First-principles data

bare TiN(100) versus amorphous SiO2 with 4.1 OH per nm², initial uptake of bis(tert-butylimido)bis(dimethylamido)molybdenum after the inhibitor trimethoxy(propyl)silane (100 Pa; a full layer wherever it stays), precursor at 10 Pa by transition-state theory on r2SCAN+rVV10 (no better than guessing on published processes) (remark: this method missed its lab check on sticking probabilities; first steps on ideal surfaces, not a film's selectivity; one patch of a glass that a learned potential made; the limits are for a further step that takes 1 s or no time; the slab has a lower form; this approach missed its lab check on selectivity; uptake on SiO2 may be too high; uptake on TiN(100) may be too high) → lower bound on log10 of the TiN(100):SiO₂ uptake-rate ratio at 150 °C -27.8, upper limit of the common logarithm of the ratio of the uptake rate on the (100) surface of TiN to that on SiO₂ at 150 °C -24.6